Simulation summary

crystal, system, method, remark, result
bare Ru(0001), "reaction Ru(tmm)(CO)3 → Ru(tmm)(CO)2* + CO* (Ru(tmm)(CO)3 = tricarbonyl(trimethylenemethane)ruthenium) at a full inhibitor layer of 3-hexyne (bound by hexyne → C6H9* + ½ H2; 3.2 per nm²), less one molecule per cell,, 1.57 nm² cell", r2SCAN+rVV10, "not checked against measurements; the inhibitors move aside, over an unknown barrier; the top may be a constrained point on the way into the layer", "ΔETS (vs. separated reactants) 0.62 eV; inhibitor-induced shift in transition-state energy (inhibited minus uninhibited surface, each at its best site) 4.56 eV"
[Cu(C4H5NO4)(H2O)]⁻ in aqueous solution, "distorted T-shaped, singlet, ligand bound by 1 amine N and 1 carboxyl O; ligand, in any protonation state: iminodiacetate", ωB97M-V/SMD//B3LYP-D4 with no outer waters, -, Cu charge in Knizia's intrinsic atomic orbital scheme 0.72 e; intrinsic atomic orbital charge on the iminodiacetate ligand -1.73 e; OH2 ligand group charge from intrinsic atomic orbital analysis 0.00 e; IAO charge on the most positive H 0.426 e
"reconstructed, initially bare β-Ga2O3(010) surface with 7.3 HCl/nm² adsorbed", "removal of one surface atom as H2O(g), lateral cell area of 1.37 nm²", r2SCAN+rVV10, "not checked against measurements; a rebuilt layer, which a real surface needn't reach; an upper bound", "energy cost of removal at the easiest site found, with any ligands abstracted from the surface 1.10 eV"
gas-phase reaction WBr5 → WBr4 + Br, -, a collision-limit estimate on PBE0-D3(BJ) with Lindemann falloff, not checked against measurements; spin-orbit coupling is treated only roughly, upper-limit log10 k (k in s⁻¹) at 300 °C with 100 Pa of N2 as bath gas -1.8
perovskite-phase SrTiO3 with Ba occupying 3 of the Sr sites in 4 formula units, "lowest arrangement found, (111) film clamped to the lattice of SrRuO3, space group Pm", r2SCAN+rVV10, not checked against measurements; for one orientation of the dopants, "ΔE_strain relative to the unstrained structure 37.5 meV per formula unit; mean in-plane stress (positive for tension) -6.2 GPa; epitaxial strain (biaxial, positive if tensile) -1.72 %"
amorphous Si3N4 surface with 4.3 NH2 nm⁻² and 4.3 NH nm⁻², "SiH3(NSi2H6) adsorbed, 1.16 nm² periodic slab, gas held at 10 Pa", transition-state theory on optB88-vdW//r2SCAN+rVV10, not checked against measurements; one patch of a glass that a learned potential made; the slab has a lower form, "log10 of the equilibrium fractional coverage by the intact molecule at 250 °C, ignoring reactions -6.4"
the gas-phase dissociative ionization e⁻ + B(iPr)Cl2 → B(iPr)Cl + Cl⁺ + 2 e⁻, -, PBE0-D3(BJ)//ωB97X-D3(BJ), not checked against measurements, 0 K thermochemical limit for the reaction 18.12 eV
CF3CO on O-precovered Rh(111) (6.0 O/nm²), simulation cell of 1.01 nm² in the surface plane, RPBE//rev-vdW-DF2, the same calculation in rev-vdW-DF2 missed its lab check on clean surfaces, "formation energy ΔEf with respect to gaseous H2O, CH4, HF and H2 5.55 eV; adsorption energy penalty vs. the clean surface (positive = weaker binding) 0.44 eV"
diamond (C), "O-vacancy complex, charge -1, spin 3/2, about Cs symmetry, nucleus: C with 4 C at 1.54 to 1.55 Å, 6.1 Å from the atom with the most spin, mean of 2 alike", DD-PBE0 on HSE06 geometries, the ground state is unsure, isotropic ¹³C hyperfine coupling constant 10.3 MHz; b(¹³C) (where A∥ = a + 2b) 1.36 MHz; ∫(ρ↑ − ρ↓) dV over the atom's Voronoi cell 0.031 electrons
amorphous gallium zinc oxide with an atomic Ga:Zn ratio of 1:5, "Zn atom (neighbours O at 1.99, 2.04, 2.09, 2.11 and 2.15 Å; nearest metal Zn at 3.01 Å; 3.95 Å from the defect) at interstitial H (charge 0; as H on metal; nearest metals Zn at 1.8 Å, Zn at 1.8 Å, Zn at 2.6 Å, Zn at 2.7 Å and Zn at 3.1 Å)", r2SCAN, a learned potential made the glass; the structure isn't a minimum in HSE06; this form is never the stable one in HSE06, site-projected s spin magnetisation (PAW sphere) -0.002 electrons; p component of the local spin magnetization in the PAW sphere -0.001 electrons; atomic d spin population ρd within the PAW radius 0.013 electrons
gas-phase reaction CoCp(chd) + H2 → CoH(chd) + CpH, "chd: 1,3-cyclohexadiene", PBE0-D3(BJ), not checked against measurements, reaction enthalpy at 298 K 182.3 kJ/mol; reaction entropy at 298 K and 1 bar 84 J/(mol K)
the reaction BH2* → BH* + H* on W(110), -, harmonic transition-state theory on optB88-vdW//rev-vdW-DF2, the same calculation in rev-vdW-DF2 missed its lab check on barriers, "log10(kf/s⁻¹) at 200 °C 9.5; log10(kf/s⁻¹) at 300 °C 10.1; log10(kf/s⁻¹) at 400 °C 10.5; log10(k_rev/s⁻¹) at 300 °C, per site at unit coverages 9.5"
AlTi4N3 MAX phase, relaxed using the r2SCAN functional, PBEsol, -, "(ρ₀λ)_a, constant mean free path 57.1 ×10⁻¹⁶ Ω m²; ρ₀λ product along c (constant mean free path approximation) 54.1 ×10⁻¹⁶ Ω m²; ρ·λ (constant-MFP model, with ρ taken as 3/Tr σ) 56.1 ×10⁻¹⁶ Ω m²"
clean (110) surface of molybdenum, "reaction OctPO3H2 → C8H18O3P* + H* (by O-H scission; OctPO3H2 = octylphosphonic acid), 1.54 nm² periodic slab, gas held at 10 Pa", transition-state theory on r2SCAN+rVV10, this method missed its lab check on sticking probabilities; crowded by its periodic images, "Arrhenius activation energy at 250 °C, relative to the adsorbed state 0.01 eV; log10(ν / s⁻¹) of the reaction out of the adsorbed state at 250 °C 12.9; log10[k(250 °C)/s⁻¹] for the adsorbed precursor state reacting 12.7; log10 of the backward rate constant (s⁻¹) at 250 °C -4.5; log10 γ (γ = reaction probability per collision) at 250 °C 0.0"
"hydroxylated monoclinic HfO2(-111), with 2.3 terminal OH and 2.3 bridging OH per nm²", "surface Hf atom (bonded to 6 O, and to I of the adsorbate; 1.5 Å below the adsorbate-free surface's top heavy atom) beside the adsorbed product of the step O-HfI3* + H2O → O-HfI2(OH)* + HI (earlier: HfI4 binds at O-H and loses I as HI), coverage 0.76 per nm²", HSE06 ΔSCF on r2SCAN+rVV10 geometries, "its lab check passed, but had no case like this; its calibration, in a metal, may not carry over; the product may have lower forms; less sure for a transition metal in a compound", "Hf 4f7/2 BE (vs. E_vac of the adsorbate-free surface, one-point calibration to experiment) 21.61 eV"
gaseous CaS, name: calcium monosulfide, ωB97M-V//ωB97X-D3(BJ), -, contribution of calcium 4s atomic orbitals to the molecular orbital holding the excess electron in the relaxed anion 64 %; contribution of sulfur 3p atomic orbitals to the molecular orbital holding the excess electron in the relaxed anion 12 %; added-electron orbital character not attributable to occupied free-atom shells (geometry-optimized anion) 23 %; r.m.s. radius of the attached electron's orbital in the geometry-optimised anion 2.9 angstrom